Simulation summary

A sheet of ZrSnSSe3 (εxx = +3.6%, other strain components zero, x ∥ shortest lattice vector) was studied in PBE, where its total energy per atom referenced to zero strain equals 8.773 meV/atom and its σ2D (uniaxial, tensile positive) equals 1.660 N/m. Within GFN1-xTB (tight binding), 3C-carborundum (ε_biax = +1% in the (111) plane) is found to have a total energy per atom referenced to zero strain of 3.407 meV/atom and an average in-plane stress (σxx + σyy)/2 (tensile > 0) of 4.763 GPa.